Calculated properties

Crystal & System & Functional & Remark & Result \\
\hline
gaseous N2H & name: diazenyl radical & PBE0-D3(BJ)//ωB97X-D3(BJ) & not checked against measurements & VDE of the anion (dissociated into weakly bound fragments) 0.64 eV \\
gaseous Re(NH2) & name: amidorhenium & B2GP-PLYP-D3(BJ)//ωB97X-D3(BJ) & not checked against measurements; includes a large, rough spin-orbit shift; a structure keeps a stray imaginary mode & anion VDE 0.69 eV \\